When a Zn atom (neighbours O at 1.93, 1.96 and 2.00 Å; nearest metal Zn at 2.86 Å; 1.95 Å from the defect) at an O vacancy with one H 3.9 Å away (charge 0; as H on metal; the missing O was bonded to 1 In and 3 Zn; the metals nearest to the vacant site are In at 1.9 Å, Zn at 1.9 Å, In at 2.4 Å, In at 2.6 Å and Zn at 3.2 Å) in a-InZnO (In:Zn = 1:2) is calculated with HSE06 on r2SCAN geometries (remark: not checked against measurements; a learned potential made the glass; it may ionize in a larger cell; the isotropic part lacks core polarization; this form is never the stable one in HSE06), the isotropic value of the ⁶⁷Zn hyperfine A tensor is 207 MHz, the zinc-67 principal hyperfine parameter A of smallest magnitude is 199 MHz, the principal ⁶⁷Zn hyperfine coupling constant of intermediate magnitude is 200 MHz and the ⁶⁷Zn hyperfine coupling Azz (largest-magnitude principal value) is 223 MHz.